Computed values

atomic oxygen incorporated interstitially just below the (110)-oriented Cu surface, 1.8 O atoms/nm², most stable site 2.15 to 4.3 Å deep
functional: rev-vdW-DF2
frozen-host frequency of the lowest-lying of the three vibrational modes of the oxygen atom: 376 cm^-1
second lowest of the three O normal-mode frequencies in a rigid host: 382 cm^-1
O vibrational frequency (highest of three modes, frozen lattice): 388 cm^-1